## Hf5Sb3N in P6_3/mcm, No. 193
DFT (r2SCAN) results
bulk elastic modulus: 139 GPa

## Sc8C2N3 in C2/m
r²SCAN with the coupling to phonons results
electronic specific heat coefficient γ calculated with r2SCAN: 11.23 mJ/(mol K²)

## Ac4Ir2I in R-3m
r²SCAN+D4 results
shear modulus μ: 17 GPa
Young's modulus: 43 GPa

## Hf8ON2 in C2/m, No. 12
DFT (r2SCAN) results
formation energy from the elements: -1.3 eV/atom

## NiAlW2O8 in P1, No. 1
r²SCAN+U results
phonon mean free path at 50% cumulative lattice thermal conductivity at 300 K (BTE, r2SCAN+U): 65.9 nm
relative weight of four-phonon processes in the scattering of heat-conducting phonons at 300 K (r2SCAN+U Boltzmann transport): 2.2 %

## LaNi5Ge2 in Immm, No. 71, (110) surface, spin polarization neglected
DFT (r2SCAN) results
work function Φ: 3.5 eV

## FeCo6 in R-3, No. 148
a learned potential, Reuss's bound at 300 K, on a structure that the potential relaxed and DFT didn't results
MLIP-predicted bulk modulus (Reuss average) at 300 K: 192.7 GPa

## Ti4O5 in I4/m, No. 87, wavelength: 633, thickness: 10
r²SCAN, from the optical spectrum results
Drude plasma frequency: 4.62 eV

## HoAu3Al7 in R-3c, No. 167, wavelength: 633, thickness: 10
PBEsol, for the best-conducting or the mean polarisation results
remark: above a zero of ε1 at 0.69 eV that is too damped to count
lowest plasmon energy ħω_p (highest-conductivity or averaged polarization): 15.09 eV

## Cr2SiO4 in Fddd, No. 70, transition: Néel
HSE06 fit to orders, Monte Carlo results
Néel temperature TN from a fit to HSE06 energies of magnetic orderings: 81 K

## La2SnO5 in Pnma, temperature: 300
DFT (r2SCAN) results
c-axis phonon thermal conductivity κph at T = 300 K (Boltzmann transport equation, r²SCAN meta-GGA): 3.15 W/(m K)

## Cd2Ti3O8 in P6_3mc, No. 186
r²SCANh results
optical permittivity ε_opt: 4.75
min. optical phonon freq. (Γ point): -68 cm^-1
ω_max(Γ) with LO–TO splitting: 736 cm^-1

## Sr2InNbO6 in P2_1/c, No. 14, (100) surface
DFT (r2SCAN) results
surface energy σ: 1.3 J/m2

## RbOs2O6 in Fd-3m
DFT (r2SCAN) results
bulk elastic modulus: 137 GPa

## CdAsP in Pna2_1, No. 33
hybrid DFT (HSE06) results
computed Eg (direct): 1.90 eV
computed band gap in the presence of spin-orbit coupling: 1.84 eV
volumetric mass density: 4.76 g/cm³
E_hull (compound itself excluded from the hull): 24 meV/atom

## ZnAl5O8 in F-43m
DFT (r2SCAN) results
shear modulus μ: 72 GPa
Young's modulus: 194 GPa

## Sc2TeI2 in R-3m
r²SCAN+rVV10 results
cell volume per atom: 30 Å³/atom

## Mg3ZnSe4 in Pmn21
hybrid DFT (HSE06) results
formation energy from the elements: -1.3 eV/atom

## MnFe2Co4Ge in I4/mmm, No. 139, (001) surface
DFT (r2SCAN) results
surface energy σ: 2.2 J/m2

## CsHgBr3 in P3_121, No. 152, (0001) surface
r²SCAN+rVV10 results
surface energy σ: 0.2 J/m2

## CaGa2As2 in P2/m
DFT (r2SCAN) results
phononic thermal conductivity κph parallel to the crystallographic a axis at 300 K from the BTE at the r2SCAN level: 3.96 W/(m K)
b-axis lattice thermal conductivity at 300 K from the Boltzmann transport equation with r2SCAN: 5.78 W/(m K)
c-axis phonon thermal conductivity κph at T = 300 K (Boltzmann transport equation, r²SCAN meta-GGA): 3.74 W/(m K)
phonon mean free path at which the normalized cumulative κL reaches 0.5 (BTE with r2SCAN, T = 300 K): 37.1 nm
Tr(κL)/3 of the isotopically pure material at 300 K (BTE, r2SCAN functional): 4.56 W/(m K)
fractional four-phonon contribution to the inverse lifetime of heat-carrying phonons at 300 K from Boltzmann transport theory at the r2SCAN level: 5.3 %

## BaGa2SiS6 in P1, No. 1
hybrid DFT (HSE06) results
cell volume per atom: 23 Å³/atom

## chrysoberyl (BeAl2O4)
DFT (r2SCAN) results
optical permittivity ε_opt: 2.99
min. optical phonon freq. (Γ point): 161 cm^-1
ω_max(Γ) with LO–TO splitting: 1099 cm^-1

## Th4B2C5 in C2/m, No. 12, (001) surface
DFT (r2SCAN) results
surface energy σ: 1.7 J/m2

## orthorhombic Bi2SiO5 in Cmc2_1, No. 36
HSE06 with independent particles results
Vd (HSE06 bands): 30.3
HSE06 high-frequency dielectric constant in the independent-particle approximation: 4.27

## CuCd2InSe4 in I-42m, No. 121, (102) surface
DFT (r2SCAN) results
surface energy σ: 0.4 J/m2

## RhAs2 in P2_1/c, No. 14
hybrid DFT (HSE06) results
computed Eg (direct): 0.76 eV
volumetric mass density: 8.17 g/cm³
E_hull (compound itself excluded from the hull): -61 meV/atom
lab value: optical gap 1.15 eV (300 K, direct), density 8.09 g/cm³ (CoSb2 type, pycnometry)

## YInTe2 in R-3m
DFT (r2SCAN) results
bulk elastic modulus: 32 GPa

## BaCa2(AsO4)2 in R-3
G0W0 with spin-orbit coupling results
computed bandgap energy: 7.1 eV

## BaZnS2 in Pnma, No. 62, temperature: 600, bands: hse06, doping: 19
Boltzmann transport at a constant relaxation time (r²SCAN's bands fitted to HSE06's, with spin-orbit coupling) results
thermopower at 600 K for 10¹⁹ cm⁻³ hole doping within the constant scattering time approximation: 415 μV K⁻¹
hole conductivity effective mass at 600 K and a carrier concentration of 10¹⁹ cm⁻³: 0.79 m0
Nv*K* (p-type, 10¹⁹ cm⁻³, 600 K): 2.0
p-type power factor maximised over carrier concentration at 600 K for a 10 fs scattering time: 20.5 μW/(cm K²)
p-type PF_max (best axis, 600 K, τ = 10 fs): 51.7 μW/(cm K²)
peak σS² along the most favourable axis relative to σS² along the least favourable axis at equal p-type doping (600 K): 18.9

## RbK2Ag3P2 in R-3m
r²SCAN+rVV10 results
bulk elastic modulus: 31 GPa

## MgTeO4 in Pbcn, No. 60, temperature: 300
Boltzmann equation in the hybrid HSE06 results
average κL at 300 K (HSE06, BTE): 6.88 W/(m K)
smallest principal value of the HSE06 BTE lattice thermal conductivity tensor at 300 K: 5.52 W/(m K)
κL anisotropy (max/min) at 300 K from the HSE06 phonon BTE: 1.65
average phonon broadening relative to mode frequency at 300 K from the BTE with the HSE06 hybrid functional: 1.39 %
relative coherence contribution to the lattice thermal conductivity at 300 K (BTE, HSE06): 5.07 %